β-Ga2O3 in C2/m, Ti on Ga's site next to Zn on Ga's site, charge 0, on the Ga site with 6 O at 1.94 to 2.07 Å by r2SCAN (remark: such values missed their lab check, which had only other elements) → Ga 2p binding energy shift relative to defect-free bulk in the initial-state approximation (single atom 2.7 Å from the defect centre) -0.03 eV, Ga 2p binding energy shift relative to defect-free bulk in the initial-state approximation (single atom 4.0 Å from the defect centre) -0.13 eV, Ga 2p binding energy shift relative to defect-free bulk in the initial-state approximation (single atom 4.5 Å from the defect centre) -0.24 eV, Ga 2p binding energy shift relative to defect-free bulk in the initial-state approximation (single atom 4.6 Å from the defect centre) 0.13 eV